[r²SCAN] LaAg10Al2 in Fmmm, No. 69, (1 1 1) face: surface formation energy = 1.0 J/m²
[r2SCAN+rVV10] Ba3Zn2As4 in C2/m, No. 12, (0 0 1) face: surface formation energy = 0.8 J/m²
[r2SCAN+rVV10] HgC4F6 in P-1, No. 2, (-1 1 1) face: surface formation energy = 0.2 J/m²
[r²SCAN] SrCd2O3 in Immm, (110) surface (remark: perhaps lowered by a distortion): surface formation energy = 0.9 J/m²
[r2SCAN+rVV10] strontianite (strontium carbonate) in Pnma, No. 62, (2 1 0) face: surface formation energy = 0.7 J/m²
[r2SCAN+rVV10] AgTe5 in Cmcm, No. 63, (0 2 3) face: surface formation energy = 0.4 J/m²
[r²SCAN] NaLi2Pb3 in P6/mmm, (21-31) surface (remark: perhaps lowered by a distortion): surface formation energy = 0.4 J/m²
[r²SCAN] Ca4Al2Si2O11 in C2, (110) surface: surface formation energy = 1.4 J/m²
[r²SCAN] WAs14O24 in P1, (001) surface: surface formation energy = 0.1 J/m²
[r2SCAN+rVV10] Ag2HgSiSe2S2 in Pmn2_1, No. 31, (1 2 0) face: surface formation energy = 0.3 J/m²
[r²SCAN] V5Ge2B in I4/mcm, No. 140, (1 1 0) face: surface formation energy = 2.1 J/m²
[r²SCAN] TaRu2 in I4/mmm, (001) surface: surface formation energy = 2.1 J/m²
[r²SCAN] BaPdGa6 in P4/mmm, No. 123, (2 0 1) face: surface formation energy = 0.9 J/m²
[r²SCAN] Ba11Mg8Bi14 in C2/m, No. 12, (1 0 0) face (remark: perhaps lowered by a distortion): surface formation energy = 0.5 J/m²
[r²SCAN] NaSrTa2O6F in Imma, No. 74, (0 1 1) face: surface formation energy = 1.2 J/m²
[r2SCAN+U] MgFeO(BO3) in Pnma, (210) surface: surface formation energy = 0.9 J/m²
[r²SCAN] CaNi2Al in Pmma, (001) surface, no spin: surface formation energy = 0.7 J/m²
[r²SCAN] LuCuTe2 in P3m1, No. 156, (10-13) face: surface formation energy = 0.3 J/m²
[r²SCAN] Ba2Ir3O8 in C2/m, No. 12, (1 1 1) face: surface formation energy = 0.9 J/m²
[r2SCAN+rVV10] ordered ZnSiAs1.5P0.5 in C2, No. 5, (1 1 -1) face: surface formation energy = 1.0 J/m²
[r²SCAN] beta-Mn-type W3Al2C, (3 2 1) face: surface formation energy = 2.4 J/m²
[r²SCAN] Li4BaPd2 in P42/mnm, (310) surface: surface formation energy = 0.7 J/m²
[r2SCAN+rVV10] Hg5Pb in Pmmn, No. 59, (0 1 1) face: surface formation energy = 0.5 J/m²
[r2SCAN+rVV10] AgCuZnSnTe4 in I-4, No. 82, (1 1 2) face (remark: may be polar): surface formation energy = 0.5 J/m²